Calculated properties

crystal, symmetry, theory, computed bandgap [eV]
LiMgHfNbO6, R3, hybrid DFT (HSE06), 5.38